Calculated properties

Within r²SCAN, the negative Frank partial dislocation in zinc sulfide (space group F-43m, cubic) (b = 1/3⟨111⟩, line direction ⟨110⟩, stacking fault on (111), lowest-energy core structure found, dislocation dipole array with core separation 19 Å) (remark: not checked against measurements) is found to have a most acute bond angle at the sulfur core of 88 deg, an upper limit of the bond-angle range at the S core of 126 deg, a lower bound of the signed atomic volume change (Voronoi, vs. bulk) at the sulfur core of -8.4 % and a max. ΔV/V_bulk of the atomic Voronoi cells at the S core of 9.5 %.

the acidic hydrolysis of Si(NH2)2(OH)-OSiH3 (a SiON cluster model) at the Si-O bond by H3O⁺ in aqueous solution (3 additional explicit water molecules, 1 M etchant, associative mechanism) was studied in r²SCAN-D4/SMD//B3LYP-D4 (remark: this method missed its lab check; in ωB97M-V/SMD it lies below a neighboring minimum, so is no barrier from that side), where its ΔG(separated reactants → TS2) at 25 °C (H transfer) equals -18.4 kJ mol⁻¹.

A Si atom (bonded to 4 O at 1.55 to 1.76 Å; 2.3 Å from the defect's centre; 0.2 Å into the amorphous Al2O3 from the interface) at an O vacancy with added H (charge +3; 1.9 Å into the amorphous Al2O3 from the interface) in a stack of a-Al2O3/a-SiO2 stack was studied in HSE06 ΔSCF (remark: atoms' shifts narrowly missed their lab check; one small model of the interface; includes a wider rearrangement of the stack; atoms move off their sites; the passivant doesn't stay bonded at the defect; the frozen core made Si's shifts 12% too large in test molecules), where its Si 2p binding energy shift with respect to the same atom without the defect equals 2.35 eV.

Within DD-r²SCAN, an arsenic substitutional on silicon in β-silicon nitride (space group P6_3/m, hexagonal) (total magnetization (μB): 1 for q = -4, 0 for q = -5) (remark: it has rearranged away from the named sites; one charge is never the lowest (negative U); an unsure charge correction; the carrier changes its orbital on the way; such barriers missed their lab check, and real ones can be far lower) is found to have a classical electron trapping barrier from configuration-coordinate potential energy curves, defect charge -4 before capture of 0.05 eV and a Marcus barrier for electron capture in charge state -4 of 0.01 eV.

Within r²SCAN + T-matrix and Boltzmann transport, an interstitial iron atom in germanium (q = +1, 2S = 3, no scattering by free electrons or holes) (remark: this method missed its lab check on dopants that give free carriers; leaves out scattering by the defect's spin or reorientation; rough, as its electronic state depends on the k-points; rough, as an atom is too loosely held to be harmonic) is found to have a critical defect density nc for a 10% loss of lattice thermal conductivity (LTC) at 300 K of 6e+18 cm^-3 and a critical defect density nc for a 50% loss of lattice thermal conductivity (LTC) at 300 K of 1.3e+20 cm^-3.

A Si atom (in ClHSi; bonded to H and Cl, and to 2 O of the surface) of the adsorbed product of the step O-H* + O-SiHCl2* → (O)2SiHCl* + HCl (earlier: SiHCl3 binds at O-H and loses Cl as HCl) on a-InGaZnO4 with OH coverage of 6.9 nm⁻² (at a coverage of 0.86/nm²) was studied in r²SCAN ΔSCF on r²SCAN+rVV10 geometries (remark: not checked against measurements; one small patch, and a learned potential made the glass; the surface is metastable, as it has a lower form; the product may have lower forms), where its Si 2p3/2 XPS chemical shift with respect to Si bound to H and 3 Cl in gas-phase SiHCl3 equals -2.68 eV, its initial-state part of the Si 2p3/2 shift (relative to Si bonded to H and 3 Cl in gaseous SiHCl3) equals -1.89 eV and its final-state (screening) part of the Si 2p3/2 shift (relative to Si bonded to H and 3 Cl in gaseous SiHCl3) equals -0.79 eV.

B2 RuTi (space group Pm-3m, cubic) (r2SCAN-optimized geometry) was studied in LAK, where its ρ₀λ figure of merit in the constant-mean-free-path approximation equals 17.8 ×10⁻¹⁶ Ω m².

Within transition-state theory with Eckart tunneling on PW6B95-D3(BJ)//ωB97X-D3(BJ) (ωB97X-V for some structures), the vapor-phase ligand metathesis of WF6 with Al(CH3)2Cl giving WClF5 and Al(CH3)2F (remark: not checked against measurements) is found to have a log10 k at 100 °C (high-pressure limit, k in cm³ molecule⁻¹ s⁻¹) of -17.7, a log10 k at 200 °C (high-pressure limit, k in cm³ molecule⁻¹ s⁻¹) of -17.1, a log10 k at 300 °C (high-pressure limit, k in cm³ molecule⁻¹ s⁻¹) of -16.6 and a log10 k at 400 °C (high-pressure limit, k in cm³ molecule⁻¹ s⁻¹) of -16.3.

Within ωB97M-V//ωB97X-D3(BJ), gaseous MoH3⁻ (anion of: molybdenum trihydride) is found to have a ground-state multiplicity of 5.

Within DD-RSH-CAM, a copper substitutional on gallium in CuAu-I Ga0.5Al0.5As (ordered phase of the alloy) (remark: may be too deep; less sure for a partly filled d or f shell; this method missed its lab check) is found to have an acceptor ionization energy (0/-) of 0.30 eV, a charge-state transition level (0/-) under the CBM of 1.73 eV, a charge-state transition level (-/2-) referenced to the VBM of 1.10 eV and a charge-state transition level (-/2-) under the CBM of 0.93 eV.

Within r²SCAN, Cl at the Ir(111)/TiN(001) coincidence interface (A = 1.02 nm² per solute, coincidence lattice of 16:11 surface meshes, azimuthal rotation 4.3°, TiN strained by 3.6% and 0.3%) (remark: not checked against measurements; an idealized interface, with no sites tried inside the TiN) is found to have a solute free-surface segregation energy, TiN fracture surface vs bulk Ir substitutional site (negative if favourable) of -7.05 eV.

The reaction O-H* + WCl5 → O-WCl4* + HCl at a full inhibitor layer of bis(dimethylamino)dimethylsilane (bound by SiMe2(NMe2)2 + H* → SiC4H12N* + C2H7N; 2.1 per nm²), less one molecule per cell, on amorphous SiO2 with 4.1×10¹⁴ OH/cm² (1.45 nm² surface unit cell, gas-phase pressure of 10 Pa) was studied in transition-state theory on r²SCAN+rVV10 (remark: not checked against measurements; one patch of a glass that a learned potential made; the reference layer relaxed to a lower form; the slab has a lower form; with estimated vibrations), where its log10(r_net / s⁻¹) per site at 250 °C, competing reactions neglected equals -1.6, its log10(r_net / s⁻¹) per site at 400 °C, competing reactions neglected equals -1.4 and its log10(r_net / s⁻¹) per site at 550 °C, competing reactions neglected equals -1.2.

Within r²SCAN, (C, O)-codoped wurtzite Al0.75Sc0.25N (2.08% and 2.08% of anion sites, respectively) (unstressed, disorder represented by a single Al36Sc12CN46O quasirandom cell) (remark: the same calculation in r2SCAN+rVV10 missed its lab check) is found to have an electromechanical coupling coefficient k_t² of 16.0 %.

CH3CHCH adsorbed on the (010) surface of ScSi with mixed Sc/Si termination (lattice parameters c < a < b) was studied in optB88-vdW//rev-vdW-DF2 (remark: the same calculation in rev-vdW-DF2 missed its lab check; the program warned about an electronic state), where its formation energy ΔEf with respect to gaseous CH4 and H2 equals 2.28 eV.

Within B2GP-PLYP-D3(BJ)//ωB97X-D3(BJ), gaseous Rh(CO) (name: carbonylrhodium) (remark: not checked against measurements) is found to have an ionization energy without geometry relaxation of 8.08 eV, an adiabatic IP of 7.97 eV, an EA (vertical) of 1.36 eV, an adiabatic electron affinity EA_ad of 1.59 eV and an anion vertical electron detachment energy (VEDE) of 1.74 eV.

Within transition-state theory on r²SCAN+rVV10, bis(acetylacetonato)dioxomolybdenum adsorbed on a full inhibitor layer of (dimethylamino)trimethylsilane (bound by SiMe3(NMe2) → SiC5H14N* + ½ H2; 2.0 per nm²), less one molecule per cell, on bare Mo(110) (1.54 nm² cell) (remark: not checked against measurements; with estimated vibrations) is found to have an Arrhenius parameter Ea of molecular desorption at 250 °C of 5.83 eV, a log10 of the prefactor of molecular desorption in s⁻¹ at 250 °C of 22.2, a log10 of the first-order rate constant for molecular desorption in s⁻¹ at 150 °C of -47.3, a log10 of the first-order rate constant for molecular desorption in s⁻¹ at 250 °C of -34.0 and a log10 of the first-order rate constant for molecular desorption in s⁻¹ at 350 °C of -25.0.

Within rev-vdW-DF2, Mo(HI)NI2 adsorbed on Mo/N-terminated β-Mo2N(001) (remark: this method missed its lab check; some starts fell apart, so it may be short-lived) is found to have a formation energy (reference phases: Mo(s), HI(g), NH3(g), H2(g)) of -4.13 eV.

fluorinated monoclinic ZrO2(001), with 7.5 bridging F per nm², after adsorbing 7.5 HF per nm² (1.07 nm² cell) was studied in r²SCAN+rVV10 (remark: a rebuilt layer, which a real surface needn't reach; from a provisional projection), where its mean F-Zr ICOHP for added F bonded to 1 Zr equals -5.35 eV and its average covalent bond order ICOBI between F and Zr for newly added F bonded to 1 Zr equals 0.63.

Within r²SCAN, barium monosilicide (space group Cmcm, orthorhombic) (structure optimized with r2SCAN, axes chosen so that b > a > c) is found to have a ⟨vF⟩ of 4.43 ×10⁵ m/s.

the gas-phase dissociation Hf(CH2SiMe3)Cl3 → Hf(CH2SiMe3)Cl2 + Cl was studied in r²SCAN-D4//ωB97X-D3(BJ) (remark: not checked against measurements), where its bond cleavage energy at 0 K equals 5.40 eV.

P21/c ZrO2 with 6.25% of the cations replaced by Al, charge-balanced by O vacancies at 1.56% site concentration (0% biaxial strain relative to the polar phase's (001) plane, lowest-energy orientation for this phase, one Zr30Al2O63 SQS cell) was studied in r²SCAN+rVV10 (remark: not checked against measurements), where its calculated band gap Eg (counting any defect levels) equals 4.11 eV.

the reaction H2* → 2 H* on Al-terminated RuAl(100) precovered with 7.4 Al per nm² (A = 1.07 nm²) was studied in r²SCAN+rVV10//rev-vdW-DF2 (remark: not checked against measurements; a stray imaginary mode, so a lower structure may lie near), where its ΔrE for separately adsorbed species equals 0.11 eV.

Within HSE06, Al on Ga's site next to a vacancy of Ga in wurtzite GaN (space group P63mc) (charge 0, spin 3/2, about Cs symmetry, nucleus: Ga with 4 N at 1.93 to 1.95 Å, 1.93 Å from the atom with the most spin, mean of 2 alike) (remark: the isotropic part lacks core polarization) is found to have a Fermi contact term for ⁶⁹Ga of -29.9 MHz and a ⁶⁹Ga anisotropic hyperfine parameter b (A∥ = a + 2b) of 1.01 MHz.

Within RPBE + transition-state theory with r²SCAN vibrations, niobium trialuminide (space group I4/mmm, tetragonal) (Al-rich by 0.2 at.%, D0_22 phase) (remark: the same calculation in r2SCAN missed its lab check on diffusion in compounds; leaves out a mechanism that could be faster; a lower path may exist) is found to have an activation energy for net-transport (non-tracer) diffusion of whole formula units along the c axis at 300 °C of 5.38 eV, a common logarithm of the c-axis net-transport diffusivity (not the tracer value) of whole formula units in cm²/s at 100 °C of -71.9, a common logarithm of the c-axis net-transport diffusivity (not the tracer value) of whole formula units in cm²/s at 300 °C of -46.6 and a common logarithm of the c-axis net-transport diffusivity (not the tracer value) of whole formula units in cm²/s at 400 °C of -39.5.